First-principles data

InSb (F-43m) at a substitutional C doping level of 4.5×10²⁰ cm⁻³ (Sb-site dopant fraction x = 3.12%), periodic array of neutral dopants, at the undoped r2SCAN+rVV10 lattice, no spin-orbit coupling | TASK on r2SCAN geometries (remark: the same calculation in HSE06 missed its lab check) | rise of the absorption edge (undoped host with as many holes in rigid bands): 0.407 eV | optical effective mass (undoped host with as many holes in rigid bands): 0.362 m_e | unscreened plasma energy (undoped host with as many holes in rigid bands): 1.31 eV